Calculated properties

trigonal Zn2HgMg3Te6 in P3m1 by DFT-LDA → average electron effective mass 0.09 m_0